We ran DFT (PBE) on orthorhombic NbScN₂O in Cmmm (ε = +2% along [010], all other strain components zero) and found that its static permittivity is 39.0.
When NiCoCu4Al6 in P2/m is calculated with DFT (PBEsol), the mean distance from the Ni site to its 12 nearest neighbours is 2.577 Å.
When monoclinic Al₂NiCo in Pm is calculated with DFT (PBEsol), the density of states within about 0.2 eV of the Fermi level is 0.646 states/eV per atom, the spin polarisation near the Fermi level is -13.47 % and the largest spin moment on one atom is 0.493 μB.
We ran DFT (r2SCAN) on cubic Ir₄ScLa in F4̄3m and found that its density of states within about 0.2 eV of the Fermi level is 0.557 states/eV per atom.
When GaSc3N4 in P-43m is calculated with revPBE, the lowest optical phonon at the zone centre (negative if imaginary) is 194.6 cm⁻¹.
When tetragonal praseodymium oxide chloride (PrOCl) in P4/nmm (ε_biax = +3% in the (001) plane, all other strains zero) is calculated with DFT-LDA, the density of states within about 0.2 eV of the Fermi level is 3.539 states/eV per atom, the spin polarisation near the Fermi level is 100 %, the largest spin moment on one atom is 1.911 μB, the energy relative to the unstrained cell is 19.20 meV/atom and the mean in-plane stress, positive in tension is 5.500 GPa.
We ran DFT (PBE) on 3C-aluminium nitride ([001] axis strained uniaxially by +2%) and found that its density is 3.173 g/cm³, its mean distance to the nearest neighbour is 1.910 Å, its shortest distance from Al to its first shell of neighbours is 1.910 Å, its longest distance from Al to its first shell of neighbours is 1.910 Å and its mean transverse strain is -0.666 %. As measured, unstrained AlN (phase not stated) has a density of 3.26 g/cm³ (298 K, hexagonal).
We ran B3LYP on trigonal Li₂ClBr in P3m1 and found that its theoretical band gap is 6.80 eV.
When tetragonal Ni₆FeMn in P4/mmm (+1.6% biaxial strain parallel to (001)) is calculated with DFT (PBEsol), the density of states within about 0.2 eV of the Fermi level is 0.744 states/eV per atom, the spin polarisation near the Fermi level is -39.80 % and the largest spin moment on one atom is 3.230 μB.
When PtWS4 in P2/m is calculated with vdW-DF-cx, the energy of formation is -0.52 eV per atom.
When a sheet of InGaSe2 (+1.5% biaxial strain in its plane) is calculated with LAK (remark: doubtful), the ionization potential is 6.16 eV.
We ran MACE-MPA-0 (machine-learned potential) on a nanosheet of BiSbSe₃ (under an in-plane biaxial strain of +4%) (remark: without LO-TO splitting) and found that its top optical phonon is 203 cm⁻¹.